Simulation summary

Task: estimate the r2SCAN with HSE06's shift result for glassy Si$_{0.71}$B$_{0.29}$O$_{1.86}$ (remark: a learned potential made the glass).
Answer: calculated optical gap E$_{opt}$ from Tauc extrapolation 8.205 eV and RI at 633 nm 1.457

Task: estimate the r2SCAN+rVV10 result for glassy Ta$_{0.76}$Ti$_{0.14}$Si$_{0.1}$O$_{x}$ (remark: a learned potential made the glass; this method failed its lab check; its conductivities tend to be low).
Answer: Allen-Feldman thermal conductivity at 100 K 0.360 W/m·K, Allen-Feldman thermal conductivity at 150 K 0.484 W/m·K, Allen-Feldman thermal conductivity at 200 K 0.574 W/m·K, Allen-Feldman thermal conductivity at 250 K 0.640 W/m·K, Allen-Feldman thermal conductivity at 400 K 0.757 W/m·K and Allen-Feldman thermal conductivity at 500 K 0.798 W/m·K

Q: What does r2SCAN+rVV10 give for amorphous In54Sn32Ga14 oxide (remark: a learned potential made the glass; this method failed its lab check; its conductivities tend to be low)?
A: The Allen-Feldman thermal conductivity at 600 K is 0.910 W/m·K.

Q: What does DFT-r2SCAN give for melt-quenched amorphous Co$_{0.7}$Al$_{0.19}$Hf$_{0.06}$B$_{0.05}$ (remark: a learned potential made the glass)?
A: The density (d) is 8.129 g/cm^3, the mean coordination number ⟨r⟩ is 12.42, the bond length (mean) is 2.553 angstrom and the ΔE$_{f}$ is -0.095 eV atom⁻¹.